LDA run on Zn2SeTe in P3m1, +1% uniaxial strain along [0001] finished: lowest optical-branch frequency at the BZ center (negative for an imaginary mode) = 44.75 cm^-1
MACE-MPA-0 (machine-learned potential) run on Hf3ZrO8 in P1 finished: atomic volume = 11.4 Å3/atom
PBE0@PBE run on GaAl2P3 in Cm, +4.5% uniaxial strain along [001] finished: calculated minimum direct band gap = 3.107 eV
GFN1-xTB (tight binding) run on PtSe2, sheet, +1% biaxial strain in its plane (remark: without LO-TO splitting) finished: maximum zone-center phonon frequency (no LO-TO splitting) = 216 cm^-1